{"compound": "Ho2O2CN2", "space_group": "No. 164", "system": "CB electrons", "method": "r2SCAN+SOC", "(S²σ/τ)_max at room temperature subject to abs(S) ≥ 100 μV/K [×10¹⁰ W/(m K² s)]": 3.7, "(S²σ/τ)_max at T = 600 K subject to abs(S) ≥ 100 μV/K [×10¹⁰ W/(m K² s)]": 13}
{"compound": "GaInCu2S4", "space_group": "No. 82", "system": "hole-type charge carriers", "method": "r2SCAN+SOC", "remark": "The undoped crystal's own electrons and holes change the coefficient by 10 μV/K or more up to 10¹⁹ per cm³ at 900 K, and the second set's often at heavier doping and lower temperature too. Those values hang on the gap, and on giving electrons and holes the same relaxation time. r2SCAN usually makes a gap too narrow. HSE06 gives these bands a gap of 1.67 eV", "largest ratio of power factor to scattering time at room temperature [×10¹⁰ W/(m K² s)]": 18, "largest ratio of power factor to scattering time at 600 K [×10¹⁰ W/(m K² s)]": 46, "largest ratio of power factor to scattering time at 900 K [×10¹⁰ W/(m K² s)]": 65}
{"compound": "MgK6O4", "space_group": "No. 186", "system": "hole-type charge carriers", "method": "r2SCAN+SOC", "largest ratio of power factor to scattering time at room temperature [×10¹⁰ W/(m K² s)]": 5.6, "largest ratio of power factor to scattering time at 600 K [×10¹⁰ W/(m K² s)]": 7.3, "largest ratio of power factor to scattering time at 900 K [×10¹⁰ W/(m K² s)]": 7.7}
{"compound": "Y2GeNbN5", "space_group": "Cmc21", "system": "electrons", "method": "r2SCAN+SOC", "remark": "The undoped crystal's own electrons and holes change the coefficient by 10 μV/K or more up to 10¹⁸ per cm³ at 600 K and up to 10¹⁹ at 900 K, and the second set's often at heavier doping and lower temperature too. Those values hang on the gap, and on giving electrons and holes the same relaxation time. r2SCAN usually makes a gap too narrow. HSE06 gives these bands a gap of 1.09 eV", "largest ratio of power factor to scattering time at room temperature [×10¹⁰ W/(m K² s)]": 4.1, "largest ratio of power factor to scattering time at 600 K [×10¹⁰ W/(m K² s)]": 12, "largest ratio of power factor to scattering time at 900 K [×10¹⁰ W/(m K² s)]": 21}
{"compound": "K2CuCl3", "space_group": "Pnma", "system": "electrons", "method": "r2SCAN+SOC", "largest ratio of power factor to scattering time at room temperature [×10¹⁰ W/(m K² s)]": 2.7, "largest ratio of power factor to scattering time at 600 K [×10¹⁰ W/(m K² s)]": 8.4, "largest ratio of power factor to scattering time at 900 K [×10¹⁰ W/(m K² s)]": 14}
{"compound": "thallium(III) selenide", "space_group": "No. 15", "system": "CB electrons", "method": "r2SCAN+SOC", "remark": "The undoped crystal's own electrons and holes change the coefficient by 10 μV/K or more up to 10¹⁸ per cm³ at 900 K, and the second set's often at heavier doping and lower temperature too. Those values hang on the gap, and on giving electrons and holes the same relaxation time. r2SCAN usually makes a gap too narrow. HSE06 gives these bands a gap of 0.97 eV", "largest ratio of power factor to scattering time at room temperature [×10¹⁰ W/(m K² s)]": 12, "largest ratio of power factor to scattering time at 600 K [×10¹⁰ W/(m K² s)]": 37, "largest ratio of power factor to scattering time at 900 K [×10¹⁰ W/(m K² s)]": 62}
{"compound": "calcium magnesium nitride", "space_group": "No. 164", "system": "CB electrons", "method": "HSE06+SOC", "largest ratio of power factor to scattering time at room temperature [×10¹⁰ W/(m K² s)]": 9.6, "largest ratio of power factor to scattering time at 600 K [×10¹⁰ W/(m K² s)]": 33, "largest ratio of power factor to scattering time at 900 K [×10¹⁰ W/(m K² s)]": 62}
{"compound": "SrCa3S4", "space_group": "Cmmm", "system": "holes", "method": "r2SCAN+SOC", "(S²σ/τ)_max at room temperature subject to abs(S) ≥ 100 μV/K [×10¹⁰ W/(m K² s)]": 9.2}